DFT results

crystal  case  functional  remark  total energy relative to the ferroelectric orthorhombic (Pca2_1) film [meV per formula unit]
monoclinic (P21/c) Hf0.5Zr0.5O2 with Al on 6.25% of the cation sites and Ta on 6.25% of the cation sites  clamped to the polar phase's (001) plane at -2% biaxial strain, in its own lowest orientation, one quasi-random Hf14Zr14Al2Ta2O64 cell  LDA  not checked against measurements  -39.0
polar orthorhombic ZrO2 (S.G. 29, Pca21), 1.56% O site vacancies, uncompensated  sharing the in-plane lattice of the polar phase's (001) film at -2% biaxial strain, in the orientation where its own energy is lowest, Zr32O63 computational cell  r²SCAN+rVV10  not checked against measurements  -21.6
antipolar orthorhombic Pbca ZrO2 with a lutetium cation fraction of 6.25% and a compensating oxygen-vacancy concentration of 1.56% of O sites  on a (001) polar-phase template at +2% epitaxial strain, in its own energetically favored orientation, one Zr30Lu2O63 quasirandom configuration  HSE06 on r²SCAN+rVV10 geometries  not checked against measurements  -9.5
antipolar orthorhombic Pbca HfO2 with a lanthanum cation fraction of 12.5% and a compensating oxygen-vacancy concentration of 3.12% of O sites  on a (111) polar-phase template at 0% epitaxial strain, in its own energetically favored orientation, one Hf28La4O62 quasirandom configuration  PBEsol  not checked against measurements  -1.4
Sc-doped polar orthorhombic HfO2 (Pca2₁) with Sc on 6.25% of cation sites and charge-compensating vacancies on 1.56% of O sites  on a (111) polar-phase template at 0% epitaxial strain, in its own energetically favored orientation, one Hf30Sc2O63 quasirandom configuration  PBEsol  not checked against measurements  -0.2
polar orthorhombic (Pca21) ZrO2 with uncompensated vacancies on 3.12% of the O sites  clamped to the polar phase's (111) plane at +2% biaxial strain, in its own lowest orientation, Zr32O62 cell  r²SCAN+rVV10  not checked against measurements  0.0
antipolar orthorhombic Pbca HfO2 with a barium cation fraction of 6.25% and a compensating oxygen-vacancy concentration of 3.12% of O sites  on a (001) polar-phase template at 0% epitaxial strain, in its own energetically favored orientation, one Hf30Ba2O62 quasirandom configuration  r²SCAN+rVV10  not checked against measurements  -26.3
Nd-doped polar orthorhombic ZrO2 (Pca2₁) with Nd on 6.25% of cation sites and charge-compensating vacancies on 1.56% of O sites  on a (001) polar-phase template at +2% epitaxial strain, in its own energetically favored orientation, one Zr30Nd2O63 quasirandom configuration  LDA  not checked against measurements  -12.7
cerium-doped HfO2 in the polar Pca2_1 phase, Ce on 6.25% of cation sites  on a (001) polar-phase template at +1% epitaxial strain, in its own energetically favored orientation, one Hf30Ce2O64 quasirandom configuration  r²SCAN+rVV10  not checked against measurements  -4.9
antipolar orthorhombic Pbca Hf0.5Zr0.5O2 with an yttrium cation fraction of 12.5% and a compensating oxygen-vacancy concentration of 3.12% of O sites  on a (111) polar-phase template at +2% epitaxial strain, in its own energetically favored orientation, one Hf14Zr14Y4O62 quasirandom configuration  r²SCAN  not checked against measurements; the polar phase is strongly distorted  -7.8
Hf0.5Zr0.5O2 with the monoclinic P21/c structure and dual cation substitution by La (6.25%) and Ta (6.25%)  on a (001) polar-phase template at +2% epitaxial strain, in its own energetically favored orientation, one Hf14Zr14La2Ta2O64 quasirandom configuration  HSE06 on r²SCAN+rVV10 geometries  not checked against measurements  -78.7
polar orthorhombic (Pca21) ZrO2 with In on 6.25% of the cation sites and compensating vacancies on 1.56% of the O sites  clamped to the polar phase's (111) plane at +2% biaxial strain, in its own lowest orientation, one quasi-random Zr30In2O63 cell  LDA  not checked against measurements  0.0
monoclinic (P21/c) HfO2 with Gd on 6.25% of the cation sites and compensating vacancies on 1.56% of the O sites  clamped to the polar phase's (001) plane at +3% biaxial strain, in its own lowest orientation, one quasi-random Hf30Gd2O63 cell  PBEsol  not checked against measurements  -110.9
orthorhombic ZrO2 (space group Pbca, antipolar)  lattice-matched to the polar phase's (101) plane under +2% biaxial strain, in its own preferred orientation by energy  HSE06 on r²SCAN+rVV10 geometries  not checked against measurements  3.0
antipolar orthorhombic Pbca Hf0.5Zr0.5O2 with a titanium cation fraction of 12.5%  on a (001) polar-phase template at 0% epitaxial strain, in its own energetically favored orientation, one Hf14Zr14Ti4O64 quasirandom configuration  PBEsol  not checked against measurements  -7.0
antipolar orthorhombic Pbca HfO2 with an yttrium cation fraction of 12.5% and a compensating oxygen-vacancy concentration of 3.12% of O sites  on a (111) polar-phase template at 0% epitaxial strain, in its own energetically favored orientation, one Hf28Y4O62 quasirandom configuration  PBEsol  not checked against measurements  -4.0
tetragonal (P42/nmc) ZrO2 with Sn on 6.25% of the cation sites  clamped to the polar phase's (111) plane at 0% biaxial strain, in its own lowest orientation, one quasi-random Zr30Sn2O64 cell  r²SCAN  the same calculation in r2SCAN+rVV10 missed its lab check  28.3
Ba-doped polar orthorhombic Hf0.5Zr0.5O2 (Pca2₁) with Ba on 6.25% of cation sites and charge-compensating vacancies on 3.12% of O sites  on a (111) polar-phase template at 0% epitaxial strain, in its own energetically favored orientation, one Hf15Zr15Ba2O62 quasirandom configuration  r²SCAN+rVV10  not checked against measurements  0.0
antipolar orthorhombic Pbca Hf0.5Zr0.5O2 with a strontium cation fraction of 3.12% and a compensating oxygen-vacancy concentration of 1.56% of O sites  on a (001) polar-phase template at +3% epitaxial strain, in its own energetically favored orientation, one Zr16Hf15SrO63 quasirandom configuration  HSE06 on r²SCAN+rVV10 geometries  not checked against measurements  -22.3
monoclinic (P21/c) HfO2 with Lu on 6.25% of the cation sites and compensating vacancies on 1.56% of the O sites  clamped to the polar phase's (111) plane at +2% biaxial strain, in its own lowest orientation, one quasi-random Hf30Lu2O63 cell  r²SCAN  not checked against measurements  -13.6
charge-compensated Ca-doped tetragonal HfO2 (P42/nmc) with Ca on 6.25% of cation sites and vacancies on 3.12% of O sites  on a (001) polar-phase template at -2% epitaxial strain, in its own energetically favored orientation, one Hf30Ca2O62 quasirandom configuration  r²SCAN+rVV10  this method missed its lab check; the tetragonal cell is distorted, and is tetragonal only on average  -7.4
Y-doped polar orthorhombic HfO2 (Pca2₁) with Y on 6.25% of cation sites and charge-compensating vacancies on 1.56% of O sites  on a (001) polar-phase template at -3% epitaxial strain, in its own energetically favored orientation, one Hf30Y2O63 quasirandom configuration  r²SCAN+rVV10  not checked against measurements  -63.6
antipolar orthorhombic Pbca ZrO2 with a beryllium cation fraction of 3.12% and a compensating oxygen-vacancy concentration of 1.56% of O sites  on a (001) polar-phase template at +2% epitaxial strain, in its own energetically favored orientation, one Zr31BeO63 quasirandom configuration  HSE06 on r²SCAN+rVV10 geometries  not checked against measurements  -6.9
antipolar orthorhombic Pbca HfO2 with an erbium cation fraction of 6.25% and a compensating oxygen-vacancy concentration of 1.56% of O sites  on a (111) polar-phase template at -2% epitaxial strain, in its own energetically favored orientation, one Hf30Er2O63 quasirandom configuration  HSE06 on r²SCAN+rVV10 geometries  not checked against measurements  -11.5
polar orthorhombic (Pca21) Hf0.5Zr0.5O2 with Gd on 12.5% of the cation sites and compensating vacancies on 3.12% of the O sites  clamped to the polar phase's (111) plane at -2% biaxial strain, in its own lowest orientation, one quasi-random Hf14Zr14Gd4O62 cell  r²SCAN+rVV10  not checked against measurements  -0.1
O-deficient, Y-doped monoclinic ZrO2 (P21/c), 12.5% of cation sites holding Y and 3.12% of O sites empty for charge neutrality  on a (001) polar-phase template at -2% epitaxial strain, in its own energetically favored orientation, one Zr28Y4O62 quasirandom configuration  PBEsol  not checked against measurements; a more distorted form of the stress-free polar phase is lower  -29.6
O-deficient, Er-doped monoclinic ZrO2 (P21/c), 6.25% of cation sites holding Er and 1.56% of O sites empty for charge neutrality  on a (111) polar-phase template at +2% epitaxial strain, in its own energetically favored orientation, one Zr30Er2O63 quasirandom configuration  HSE06 on r²SCAN+rVV10 geometries  not checked against measurements  -4.8
polar orthorhombic (Pca21) Hf0.5Zr0.5O2 with N on 3.12% of the anion sites and compensating vacancies on 1.56% of the O sites  on a (001) polar-phase template at -2% epitaxial strain, in its own energetically favored orientation, one Hf16Zr16O61N2 quasirandom configuration  HSE06 on r²SCAN+rVV10 geometries  not checked against measurements  -29.1
antipolar orthorhombic Pbca HfO2 with a tin cation fraction of 6.25%  on a (001) polar-phase template at 0% epitaxial strain, in its own energetically favored orientation, one Hf30Sn2O64 quasirandom configuration  PBEsol  not checked against measurements  -13.9
HfO2 with the monoclinic P21/c structure and dual cation substitution by Al (6.25%) and Nb (6.25%)  on a (001) polar-phase template at 0% epitaxial strain, in its own energetically favored orientation, one Hf28Al2Nb2O64 quasirandom configuration  r²SCAN  not checked against measurements  -38.5
La-doped polar orthorhombic HfO2 (Pca2₁) with La on 6.25% of cation sites and charge-compensating vacancies on 1.56% of O sites  on a (111) polar-phase template at -3% epitaxial strain, in its own energetically favored orientation, one Hf30La2O63 quasirandom configuration  r²SCAN  not checked against measurements  -1.5
O-deficient, Ba-doped monoclinic ZrO2 (P21/c), 6.25% of cation sites holding Ba and 3.12% of O sites empty for charge neutrality  on a (001) polar-phase template at 0% epitaxial strain, in its own energetically favored orientation, one Zr30Ba2O62 quasirandom configuration  r²SCAN  not checked against measurements  -19.7